| crystal | space group | system | functional | result |
|---|---|---|---|---|
| Mo$_{13}$Nb$_3$ | Amm2, #38 | pressure: 20 GPa | DFT (r2SCAN) | unit-cell parameter a 8.775 Å; b lattice parameter 6.218 Å; c lattice constant 8.771 Å; mass density 10.59 g/cm3; mean distance to the closest neighbouring atom 2.676 Å; min. Mo–1NN distance 2.669 Å |
| TlAlGa$_6$La$_8$ | Fmm2, #42 | - | DFT (PBEsol) | unit-cell parameter a 8.459 Å; b lattice parameter 9.038 Å; c lattice constant 22.94 Å; mass density 6.670 g/cm3; mean distance to the closest neighbouring atom 2.907 Å |
| AgCuPd$_6$Ca$_8$ | Fmm2, #42 | -4.5% (100) biaxial strain | DFT (r2SCAN) | unit-cell parameter a 8.395 Å; b lattice parameter 8.389 Å; c lattice constant 20.81 Å; mass density 5.124 g/cm3; mean distance to the closest neighbouring atom 2.769 Å; min. Cu–1NN distance 2.491 Å |
| AlGa$_6$N$_2$As$_5$ | Cm, #8 | -3.6% uniaxial deformation along [010] | hybrid DFT (HSE06) | unit-cell parameter a 12.45 Å; b lattice parameter 3.662 Å; c lattice constant 11.42 Å; mass density 5.432 g/cm3; mean distance to the closest neighbouring atom 2.213 Å; min. Ga–1NN distance 2.016 Å |
| GaCuOSe | P3m1, #156 | - | DFT (r2SCAN) | unit-cell parameter a 3.644 Å; c lattice constant 5.920 Å; mass density 5.568 g/cm3; mean distance to the closest neighbouring atom 2.036 Å; min. Se–1NN distance 2.376 Å; distance from selenium to the furthest atom in its first coordination sphere 2.432 Å |
| CClF$_3$ | Cmc2$_1$, #36 | pressure: 4 GPa | HSE06+D3 | unit-cell parameter a 6.603 Å; b lattice parameter 9.003 Å; c lattice constant 4.395 Å; mass density 2.656 g/cm3; mean distance to the closest neighbouring atom 1.409 Å; min. F–1NN distance 1.331 Å |
| Hf$_2$MgN | R$\bar{3}$m, #166 | input structure in space group R$\bar{3}$m | DFT (r2SCAN) | unit-cell parameter a 3.212 Å; c lattice constant 22.90 Å; mass density 9.625 g/cm3; mean distance to the closest neighbouring atom 2.466 Å; shortest distance between magnesium and a neighbouring atom 3.177 Å |
| SeO$_2$Cl$_2$ | Fdd2, #43 | - | r2SCAN+D3(BJ) | unit-cell parameter a 10.19 Å; b lattice parameter 14.55 Å; c lattice constant 6.045 Å; mass density 2.695 g/cm3; mean distance to the closest neighbouring atom 1.824 Å; min. Se–1NN distance 1.604 Å |